Simulation summary

HfPtS₄ (P2/m) | PET-MAD-S 1.6+D3(BJ) (machine-learned potential) | bulk modulus 39 GPa
CuAu-I ordered In₀.₅Ga₀.₅As, uniaxial strain ∥ [110]: +3% | r²SCAN (remark: without LO-TO splitting) | highest zone-center phonon 239 cm⁻¹
Ga2Al2P3As (Amm2), +1.2% uniaxial strain along [010] | GFN1-xTB (tight binding) | energy relative to the unstrained cell 0.866 meV/atom | uniaxial stress, positive in tension 1.082 GPa
K₅AuCSe (R3m) | SevenNet-0 (machine-learned potential) (remark: without LO-TO splitting) | highest zone-center phonon 508 cm⁻¹
Zr₅CuPb₃ (P6₃/mcm), (0001) biaxial strain, ε∥ = +1%, ε⊥ = 0 | MACE-MPA-0 (machine-learned potential) | energy relative to the unstrained cell 4.117 meV/atom | mean in-plane stress, positive in tension 2.895 GPa
ScGaAl₂N₄ (Cm), at a pressure of 5 GPa | PBE | lattice constant a 11.74 Å | lattice constant b 3.215 Å | lattice constant c 5.569 Å | density 4.031 g/cm³ | mean distance to the nearest neighbour 1.917 Å | shortest distance from Al to its first shell of neighbours 1.872 Å
Na2Te (Pnma) | LDA | calculated smallest direct gap 1.423 eV
TiVO₄ (Pmmm), -1% (001) biaxial strain | PBE | magnetic moment 0.17 μB per atom
AuIn₂ (P3̄m1) | PBEsol | density of states within about 0.2 eV of the Fermi level 0.354 states/eV per atom | mean Fermi velocity 11.24 10⁵ m/s
molybdenum ditelluride, sheet | PBEsol | lattice constant a 3.502 Å | mean distance to the nearest neighbour 2.713 Å | height between the outermost atoms 3.617 Å
CdSn2SSe2 (P3m1) | LDA | volume 23.3 Å³ per atom
Sb (Pm-3m) | LDA | mean Fermi velocity 16.34 10⁵ m/s